Na4Au3Al [I4/mcm, #140], element: Al by HSE06, with a core hole and no reference -> average Al 2p3/2 binding energy (HSE06, core hole) 72.98 eV
Cu2SiS3 [Cmc21, #36] by r²SCAN -> D_calc 3.99 g cm⁻³, energy relative to competing phases 8 meV per atom, E_coh per atom 4.10 eV/atom [experiment: density 3.81 g/cm³ (high-temperature form)]
Ba2Sb [I4/mmm, #139] by Eliashberg theory (on r²SCAN's linear response, with PBEsol's spin-orbit correction) -> γ (r2SCAN, with SOC correction if any) 4.18 mJ/(mol K²), anisotropic Eliashberg Tc with the r2SCAN functional (incl. SOC correction, if any) 0.2 K, electron-phonon coupling strength 0.37, isotropic Eliashberg Tc (r2SCAN, SOC-corrected where applicable) 0.0 K, λ × mean-squared phonon energy from r2SCAN (SOC correction included, if any) 18 meV², logarithmic average phonon frequency ω_log in r2SCAN, including any spin-orbit correction 6.2 meV
FeNi8 [I4/mmm, #139] by r²SCAN -> D_calc 9.13 g cm⁻³, energy relative to competing phases -3 meV per atom, E_coh per atom 4.71 eV/atom, density of states at the Fermi level 0.64 per eV per atom